PBEsol on r2SCAN geometries gives Mn_{i} in tungsten in Pm-3n (remark: not checked against measurements) an E_sol(Mn) vs. bulk Mn of 4.80 eV.
DD-PBE0 on r2SCAN geometries predicts that an extra Co atom in amorphous LaAlO3 (charge +3, Fermi level at mid-gap, mean over cells' lowest sites) (remark: not checked against measurements; a learned potential made the glass) has a solution energy referenced to the isolated Co atom of -2.44 eV.
PBEsol on r2SCAN geometries predicts that Pd_{Os} in OsAl in Pm-3m (remark: not checked against measurements) has a defect formation energy of dissolved Pd, chemical potentials fixed by bulk Pd and bulk Os of -1.26 eV.
r2SCAN+rVV10 on r2SCAN geometries gives an extra gold atom in fluorosilicate glass (SiOF) with F content of 7% (+3 charge state, Fermi level at the middle of the gap, averaged over supercells using the most stable site in each) (remark: not checked against measurements; the glass is a bond-switching model; charge or spin leaves the guest in some cells; an electronic state is unsure) a solution energy with bulk gold as the reference state of 12.07 eV and a solution energy referenced to the isolated Au atom of 8.25 eV.